Computed values

Within r2SCAN, FeB-type NiY (1 0 1) (space group Pnma, orthorhombic) (terminated by Y over Y and Ni) is found to have a tensile surface stress averaged over directions of 1.7 N/m.